DFT results

DFT (PBEsol) predicts that TiMnFePt [F4̄3m] (biaxially strained by +1.5% in the (001) plane) has a mean density of states in a window of roughly ±0.2 eV centred on EF of 0.452 states/eV per atom, a mean Fermi velocity ⟨vF⟩ of 3.055 10⁵ m/s, a spin polarization around the Fermi energy of 42.79 %, a largest local spin magnetic moment μ_spin of 3.295 μ_B, a magnetocrystalline anisotropy energy (positive for an easy axis) of -0.056 meV atom⁻¹ and a magnetocrystalline anisotropy constant K (K > 0 for an easy axis) of -0.663 MJ/m³.
PBEsol+SOC predicts that Nb₃Fe₂Cu [P4/mmm] has a mean density of states in a window of roughly ±0.2 eV centred on EF of 0.961 states/eV per atom, a largest local spin magnetic moment μ_spin of 1.149 μ_B and a magnitude of the largest atomic orbital magnetic moment of 0.028 μ_B.
DFT (r2SCAN) predicts that HgGaTe2 [I4/mcm] has a mean density of states in a window of roughly ±0.2 eV centred on EF of 0.461 states/eV per atom.
hybrid DFT (HSE06) predicts that AgZnIn₂ [R3̄m] (remark: doubtful: the k-mesh, or the interpolation on it, may be too coarse) has a mean density of states in a window of roughly ±0.2 eV centred on EF of 0.258 states/eV per atom and a mean Fermi velocity ⟨vF⟩ of 10.49 10⁵ m/s.
hybrid DFT (HSE06) predicts that Hf2Ti4PtSb [Pm] has a mean density of states in a window of roughly ±0.2 eV centred on EF of 0.608 states/eV per atom.
AM05 gives CoPd₂PtTe₆ [R3̄] a mean density of states in a window of roughly ±0.2 eV centred on EF of 0.479 states/eV per atom.
DFT (r2SCAN) gives Co₃Pd₂Si₅ [P4/mmm] (constrained to the Co₃Ni₂Si₅ lattice) a mean density of states in a window of roughly ±0.2 eV centred on EF of 0.572 states/eV per atom, a polycrystalline shear modulus in the Voigt-Reuss-Hill approximation of 63.28 GPa, a Young's modulus (Voigt–Reuss–Hill average) of 178.3 GPa, a second-order elastic constant C11 of 364.2 GPa, a second-order elastic constant C12 of 290.4 GPa and a second-order elastic constant C13 of 310.6 GPa.
WC gives Ta₅Pd [P4/mmm] a mean density of states in a window of roughly ±0.2 eV centred on EF of 0.987 states/eV per atom.